{"compound": "TaNbVN3", "space_group": "P3m1", "system": "Sb substituting for Ta, 1 in 4", "method": "DFT (r2SCAN)", "substitution energy [eV]": 6.10}
{"compound": "monoclinic aluminum sulfide", "space_group": "Cc, monoclinic", "system": "N substitutional on S (site 3 of 3), site fraction 1/18", "method": "DFT (PBE)", "substitution energy [eV]": 2.50}
{"compound": "trigonal Mo2W2TaN5", "space_group": "P3m1, trigonal", "system": "O substitutional on N (next to 3 Mo and 3 W), site fraction 1/20", "method": "DFT (PBE)", "substitution energy [eV]": -0.50}
{"compound": "aurostibite (gold diantimonide)", "system": "Bi substitutional on Sb, site fraction 1/16", "method": "DFT (r2SCAN)", "remark": "doubtful: it includes the strain energy of another functional's geometry", "substitution energy [eV]": 0.12}
{"compound": "hexagonal Mo3TaS8", "space_group": "P-6m2, hexagonal", "system": "P substitutional on S (site 4 of 4), site fraction 1/24", "method": "PBE+D3(BJ)", "substitution energy [eV]": 1.76}
{"compound": "tetragonal V2NbTaO10", "space_group": "P4, tetragonal", "system": "N substitutional on O (site 4 of 4), site fraction 1/20", "method": "DFT (PBEsol)", "substitution energy [eV]": 5.34}
{"compound": "trigonal MoWSi2C4", "space_group": "P3m1, trigonal", "system": "Al substitutional on Si (site 1 of 2), site fraction 1/8", "method": "DFT (PBEsol)", "substitution energy [eV]": 0.83}
{"compound": "SnGe5Si2", "space_group": "P3m1", "system": "Bi substituting for Sn, 1 in 4", "method": "DFT (PBE)", "substitution energy [eV]": 0.91}